We ran r2SCAN on GaInIr₂Fe₂Ti₂ (space group P4̄m2) and found that its Ga 4p partial density of states at the Fermi level per eV per Ga atom is 0.16.

When HfTiGa2 (space group I41md) is calculated with r2SCAN, the occupation n_5d per Hf atom is 3.1, the Hf 5d-band center vs. EF (occupied states) is -1.92 eV, the occupation n_3d per Ti atom is 2.8, the Ti 3d-band center vs. EF (occupied states) is -1.17 eV, the occupation n_4s per Ga atom is 1.0 and the Ga 4s-band center vs. EF (occupied states) is -6.83 eV.

When Ga₂ZnMgLa (space group I4̄m2) is calculated with r2SCAN (remark: metallic, and in good metals electrons carry most of the heat), the B/G ratio is 1.35, the longitudinal speed of sound is 4.81 km/s, the shear wave velocity is 2.94 km/s, the mean sound speed is 3.24 km/s, the TD is 350 K and the glass limit of κ_lat is 0.78 W/m·K.

When ErTmO2S (space group P3m1) is calculated with r2SCAN, the splitting of the top two valence bands is 0.00 eV.

When RhCoRbSe₃ (space group P2₁/m) is calculated with r2SCAN, the calculated Eg (direct) is 0.80 eV.

We ran r2SCAN on ZnPdIr₈B₆ (space group Pmmm) and found that its bulk resistivity times mean free path along the axis where the product is largest is 56.1 ×10⁻¹⁶ Ω m².

When Pd₃RhTi₄ (space group P4/mmm) is calculated with r2SCAN, the Drude plasma energy ħΩ_p is 4.10 eV, the rms Fermi velocity ⟨v_F²⟩^(1/2) is 3.40 ×10⁵ m/s, the product of electrical resistivity ρ and carrier mean free path λ is 10.6 ×10⁻¹⁶ Ω m², the lowest plasma frequency ωp is 3.32 eV, the largest principal plasma frequency is 4.44 eV and the resistivity × MFP along the best axis is 8.98 ×10⁻¹⁶ Ω m².

We ran r2SCAN on Sn₂ZnPdCa (space group I4̄m2) and found that its reflectance at a wavelength of 450 nm is 55 %, its reflectance at a wavelength of 550 nm is 46 %, its reflectance at a wavelength of 633 nm is 42 % and its reflectance at a wavelength of 650 nm is 42 %.

When Sn₃Pt₂Sr₂ (space group C2/m) is calculated with r2SCAN, the N(EF) including spin-orbit coupling is 0.46 per eV per atom.

When Pb₂Tl₂Hg (space group I4/mmm) is calculated with r2SCAN, the occupation n_5d per Hg atom is 9.9, the Hg 5d-band center vs. EF (occupied states) is -7.25 eV, the occupation n_6s per Tl atom is 1.7, the Tl 6s-band center vs. EF (occupied states) is -5.78 eV, the occupation n_6p per Tl atom is 1.6 and the Tl 6p-band center vs. EF (occupied states) is -3.28 eV.

When Rb2YbTe2 (space group Ibam) is calculated with r2SCAN+rVV10, the mean Bader charge on rubidium atoms is 0.78 e, the mean Bader charge on ytterbium atoms is 1.33 e and the mean Bader charge on tellurium atoms is -1.45 e.

We ran r2SCAN on SnIn₅Y₆ (space group Immm) and found that its ⟨V_Bader⟩(Y) is 18.6 Å³, its ⟨V_Bader⟩(In) is 34.1 Å³ and its ⟨V_Bader⟩(Sn) is 36.8 Å³.

We ran r2SCAN on Ag₆Pt₂Pd (space group C2/m) and found that its ⟨V_Bader⟩(Pd) is 17.3 Å³, its ⟨V_Bader⟩(Pt) is 18.4 Å³ and its ⟨V_Bader⟩(Ag) is 15.9 Å³.

When La6AsP2Se3 (space group C2/m) is calculated with r2SCAN+rVV10, the CIE 1976 lightness is 55, the colour parameter a* is -10, the CIE 1976 b* coordinate is -9 and the CIE 1976 a,b chroma is 13.

We ran r2SCAN+U on Co₃O₅F (space group Pmn2₁) and found that its bulk modulus B0 is 194 GPa.

When WLu₂O₆ (space group C2/c) is calculated with r2SCAN, the mean Bader charge on lutetium atoms is 2.26 e, the mean Bader charge on tungsten atoms is 3.07 e and the mean Bader charge on oxygen atoms is -1.26 e.

We ran r2SCAN+rVV10 on AuBaTeF (space group P4/nmm) and found that its band-gap shift per unit pressure is -37.8 meV/GPa, its calculated bandgap volume deformation potential αV is 1.97 eV, its calculated logarithmic volume derivative of the minimum direct bandgap is 1.97 eV and its bulk modulus B is 52.0 GPa.

When AlIr₂NbSr (space group I4̄m2) is calculated with r2SCAN, the imaginary part of the dielectric constant due to interband transitions at 3 eV is 15 and the imaginary part of the dielectric constant due to interband transitions at 5 eV is 9.0.

We ran r2SCAN on Al₉CaSr₄ (space group R3̄m) and found that its rigidity modulus is 33.5 GPa, its Young's modulus is 81.1 GPa, its Poisson's ratio is 0.21, its crystallographic density Dx is 3.02 g/cm3, its bulk modulus B is 46.4 GPa and its A^U is 0.45.

We ran r2SCAN on Bi₆Ti₆Zr (space group P6/mmm) and found that its imaginary part of the dielectric constant due to interband transitions at 3 eV is 16 and its imaginary part of the dielectric constant due to interband transitions at 5 eV is 13.

When ScK₃Sb₂O₆ (space group P3̄m1) is calculated with r2SCAN shifted to the HSE06 gap, the photon energy at which the direct absorption coefficient reaches 1 μm⁻¹ is 4.09 eV, the calculated offset of the absorption onset above the band gap is 0.41 eV, the photon energy at which the direct absorption coefficient reaches 10 μm⁻¹ is 4.35 eV, the linear absorption coefficient (direct transitions, 589 nm) is 0.00 per μm and the ideal PCE at 0.5 μm absorber thickness (direct transitions only) is 0.0 %.

When BaCu5In2 (space group Immm) is calculated with r2SCAN, the Cu–Cu nearest-neighbor distance is 2.34 Å, the minimum copper–indium bond distance d_min is 2.64 Å and the minimum barium–copper bond distance d_min is 3.29 Å.

When AlZnRhHf (space group F4̄3m) is calculated with r2SCAN, the imaginary part of the dielectric constant due to interband transitions at 3 eV is 19 and the imaginary part of the dielectric constant due to interband transitions at 5 eV is 17.

When beta-GaBr₂ is calculated with r2SCAN+rVV10, the energy above the ground-state hull is 24 meV/atom, the E_coh per atom is 2.81 eV/atom and the crystallographic density Dx is 4.12 g/cm3. Measurements on GaBr2 (phase not stated) find a density of 3.471 g/cm³.